Calculated properties

formula, space group, functional, result, expt.
CuSn2, Fm-3m, r²SCAN, density 7.53 g/cm³; energy above competing phases 89 meV/atom; cohesive energy 3.35 eV/atom; states at Fermi level 0.36 per eV per atom, -
thorium oxytelluride, P4/nmm, r²SCAN, density 8.52 g/cm³; energy above competing phases -92 meV/atom; cohesive energy 6.58 eV/atom, "density 9.72 g/cm³ (PbFCl type, X-ray density, X-ray diffraction)"
AlGeRe, I4mm, r2SCAN+rVV10, density 11.20 g/cm³; energy above competing phases -42 meV/atom; cohesive energy 5.54 eV/atom, -
K2S5Th2, Cmce, r2SCAN+rVV10, density 4.97 g/cm³; energy above competing phases 22 meV/atom; cohesive energy 5.40 eV/atom, -
Ge5Y2, Pmmn, r²SCAN, density 6.10 g/cm³; energy above competing phases 38 meV/atom; cohesive energy 4.50 eV/atom; states at Fermi level 0.33 per eV per atom, -
CuGaNa2O4, P2/m, r2SCAN+U, density 4.99 g/cm³; energy above competing phases 28 meV/atom, -
O5Sc2Sr2, Pbam, r²SCAN, density 4.44 g/cm³; energy above competing phases 50 meV/atom; cohesive energy 6.32 eV/atom, -
Au3Ta, P4/mmm, r²SCAN, density 18.37 g/cm³; energy above competing phases 2 meV/atom; cohesive energy 4.63 eV/atom; states at Fermi level 0.52 per eV per atom, -
Fe2Ga3Si, Fd-3m, r²SCAN, density 7.35 g/cm³; energy above competing phases 150 meV/atom; cohesive energy 3.76 eV/atom; states at Fermi level 0.49 per eV per atom, -
La4ON2, R-3m, r²SCAN, density 6.64 g/cm³; energy above competing phases 29 meV/atom; cohesive energy 5.80 eV/atom; states at Fermi level 0.37 per eV per atom, -
pyrite-type CdSe2, -, r²SCAN, density 6.03 g/cm³; energy above competing phases 44 meV/atom; cohesive energy 2.51 eV/atom, -
Ta2Pd3Se8, Pbam, r2SCAN+rVV10, density 7.48 g/cm³; energy above competing phases -40 meV/atom; cohesive energy 4.67 eV/atom, -
Ca3TeSe2, Immm, r2SCAN+rVV10, density 4.03 g/cm³; energy above competing phases 25 meV/atom; cohesive energy 4.60 eV/atom, -
EuCd2I6, R-3m, r2SCAN+rVV10, density 5.48 g/cm³; energy above competing phases 19 meV/atom; cohesive energy 2.58 eV/atom, -
Mg6AlO8, Fm-3m, r2SCAN+rVV10, density 3.47 g/cm³; energy above competing phases 112 meV/atom; cohesive energy 5.38 eV/atom; states at Fermi level 0.39 per eV per atom, -
IrLa4Se3, Cmmm, optB86b-vdW, density 7.34 g/cm³; energy above competing phases 19 meV/atom; states at Fermi level 0.87 per eV per atom, -
Be2GeP4Si, I-4, r²SCAN, density 2.95 g/cm³; energy above competing phases 0 meV/atom; cohesive energy 4.11 eV/atom, -
Er2Fe3Ga, R-3m, r²SCAN, density 9.52 g/cm³; energy above competing phases 74 meV/atom; states at Fermi level 0.64 per eV per atom, -
InS6Sc3, C2/c, r2SCAN+rVV10, density 3.40 g/cm³; energy above competing phases 43 meV/atom; cohesive energy 5.19 eV/atom, -
As2Ga2Sr, P2_1/c, r2SCAN+rVV10, density 5.24 g/cm³; energy above competing phases 33 meV/atom; cohesive energy 3.58 eV/atom, "As2Ga2Sr (monoclinic, P2/m): density 5.175 g/cm³ (200 K, X-ray density)"
O7Sn2Sr3, Cmcm, r²SCAN, density 5.97 g/cm³; energy above competing phases 1 meV/atom; cohesive energy 5.22 eV/atom, -
Er4GaTe3, Cmmm, r2SCAN+rVV10, density 8.45 g/cm³; energy above competing phases 13 meV/atom; states at Fermi level 0.30 per eV per atom, -
chekhovichite (Bi2O11Te4), -, r2SCAN+rVV10, density 7.13 g/cm³; energy above competing phases -7 meV/atom; cohesive energy 3.97 eV/atom, "Bi2O11Te4 (chekhovichite, P21): density 6.88 g/cm³ (measured specific gravity)"
CePt3Si, P4mm, r²SCAN, density 13.64 g/cm³; energy above competing phases -59 meV/atom; cohesive energy 6.29 eV/atom; states at Fermi level 0.83 per eV per atom, -